- tetragonal In4TiVF2Cl8 in #139: HSE06 net magnetic moment μ 0.19 μB/atom
- rhombohedral Ca3Au4Sn in #166, Pb-for-Sn substitution (Pb_Sn), 1/4 substitution: r²SCAN+rVV10 electronic DOS in a window of about ±0.4 eV centered on the Fermi energy 0.374 states/eV per atom
- trigonal BaCoO2 (10-10) in #152, 16.4 Å slab: PBEsol electron work function 3.08 eV
- hexagonal CaYS2 in #194, Sr-for-Ca substitution (Sr_Ca), 1/8 substitution: r²SCAN+SOC electronic DOS in a window of about ±0.4 eV centered on the Fermi energy 0.341 states/eV per atom
- La2YFe9 in R-3m, neutral La vacancy, 36-atom cell: r2SCAN electronic DOS in a window of about ±0.4 eV centered on the Fermi energy 0.825 states/eV per atom, spin polarization around the Fermi energy -54.84 %, total spin moment per cell 63.69 μB, largest on-site spin moment 2.792 μB
- hexagonal MoNiCu in #187: PBEsol (remark: without LO-TO splitting) highest optical phonon frequency at Γ 299 1/cm
- hexagonal Ba3RhC3N3 (0001) in #176, 11.5 Å slab: HISS calculated energy gap 0.20 eV
- sapphire (aluminium oxide), Pt-for-Al substitution (Pt_Al), 1/16 substitution: r2SCAN (remark: doubtful) ΔE_sub 9.66 eV
- MgRh2In in Fm-3m, (110) surface, 8.9 Å film: HSE06 (remark: doubtful) electronic DOS in a window of about ±0.2 eV centered on the Fermi energy 0.275 states/eV per atom
- ilmenite-type sodium manganese trichloride, neutral Cl-site vacancy (V_Cl), 30-atom supercell: PBEsol mean outward relaxation of the nearest neighbours around the defect 0.298 Å, maximum host-atom displacement 0.506 Å
- hexagonal cadmium(II) telluride, vanadium-for-Cd substitution, 1/18 substitution: r2SCAN total spin moment per cell 3 μB, largest on-site spin moment 2.697 μB
- monoclinic RbTaSBr4 in #5, neutral Rb interstitial (Rb_i), supercell size: 28 atoms, reference: pure elements: rVV10 formation energy E_f -0.69 eV
- monoclinic niobium tetratelluride (NbTe4) in #15, Ca-for-Nb substitution (Ca_Nb), 1/6 substitution: PET-OMat-S (machine-learned potential) ΔE_sub -0.51 eV
- orthorhombic ZrPtGa2 (001) in #62, 19.7 Å slab: HSE12 electron work function 4.10 eV
- trigonal CsFeMo2O8 in #147, neutral O-site vacancy (V_O) (4-fold site), 36-atom supercell: PBEsol (remark: not the ground state) largest on-site spin moment 3.722 μB
- rhombohedral ScInSe2 (11-20) in #166, 3.9 Å slab: HSE06 surface energy γ 0.33 J/m2
- monoclinic Cd2HgZn5S8 in #8: PBEsol calculated largest energy gap near the Fermi level 1.248 eV, calculated energy gap between occupied and unoccupied states 1.248 eV
- hexagonal CaCuAs (11-20) in #187, 4.1 Å slab: mBEEF EA 3.18 eV
- monoclinic In4Ga3AlAs8 in #6, neutral Ga-site vacancy (V_Ga) (site 1 of 3), 32-atom supercell: SOGGA calculated energy gap between occupied and unoccupied states 0.000 eV
- Ruddlesden–Popper Sr3Ti2O7 in I4/mmm, Mn substituting for Ti, 1 in 8: HSE06 (remark: doubtful: it includes the strain energy of another functional's geometry) ΔE_sub 4.81 eV
- Ti3GaC in Cmmm, neutral Ti interstitial, 30-atom cell, from the pure elements: BEEF-vdW (remark: doubtful: it includes the strain energy of another functional's geometry) formation energy E_f 2.51 eV
- monoclinic Ga6NP3As2 in #6: HSE06 calculated energy gap between occupied and unoccupied states 0.196 eV
- rhombohedral Na4CdAs2 in #166, neutral Na-site vacancy (V_Na) (9-fold site), supercell size: 28 atoms, reference: pure elements: r2SCAN formation energy E_f 1.87 eV
- triclinic InAlS2 in #2: PET-OMat-S (machine-learned potential) bulk elastic modulus 15 GPa
- tetragonal TaNbCo3Al3 in #99, neutral Ta antisite on the Nb site (Ta_Nb), 32-atom supercell: WC electronic DOS in a window of about ±0.4 eV centered on the Fermi energy 0.896 states/eV per atom, spin polarization around the Fermi energy 1.02 %, total spin moment per cell 4.55 μB, largest on-site spin moment 0.442 μB
- Ti5Hf2C2N5 in C2/m, neutral Hf-on-Ti antisite (site 1 of 3), 42-atom cell, from the pure elements: HSE06 (remark: doubtful: it includes the strain energy of another functional's geometry) formation energy E_f 0.01 eV
- orthorhombic Rb2MnSe2 in #72, Cu-for-Mn substitution (Cu_Mn), 1/6 substitution: HSE03 (remark: not the ground state) calculated largest energy gap near the Fermi level 1.885 eV, calculated energy gap between occupied and unoccupied states 0.445 eV, total spin moment per cell 24 μB, largest on-site spin moment 4.456 μB
- tetragonal Sc2Ti2Sn2O in #139, Cl-for-O substitution (Cl_O), 1/5 substitution: vdW-DF-C09 electronic DOS in a window of about ±0.4 eV centered on the Fermi energy 0.850 states/eV per atom
- monoclinic CsLiPbSe2 (100) in #12, 7.6 Å slab: PBEsol EA 2.64 eV
- ScZrS in P4/nmm, neutral Sc-on-S antisite, 24-atom cell, from the pure elements: r2SCAN formation energy E_f 5.66 eV
- Zr4N3 in P-1, Hf substituting for Zr (5-fold site), 1 in 16: PBEsol electronic DOS in a window of about ±0.4 eV centered on the Fermi energy 0.367 states/eV per atom
- tetragonal CaMg14Zr in #123, neutral Zr antisite on the Mg site (Zr_Mg) (site 1 of 5), 32-atom supercell: r2SCAN mean outward relaxation of the nearest neighbours around the defect -0.049 Å, maximum host-atom displacement 0.071 Å